Within DFT-r2SCAN, Ga2GeO5 [No. 58] is found to have a mean atoms-in-molecules (AIM) basin volume for Ga of 7.6 Å^3, a mean atoms-in-molecules (AIM) basin volume for Ge of 7.6 Å^3 and a mean atoms-in-molecules (AIM) basin volume for O of 14.3 Å^3. Within r2SCAN+rVV10, C11H11NO3S [No. 2] is found to have a mean atoms-in-molecules (AIM) basin volume for C of 8.8 Å^3, a mean atoms-in-molecules (AIM) basin volume for H of 5.7 Å^3, a mean atoms-in-molecules (AIM) basin volume for O of 16.5 Å^3, a mean atoms-in-molecules (AIM) basin volume for N of 10.7 Å^3 and a mean atoms-in-molecules (AIM) basin volume for S of 26.3 Å^3.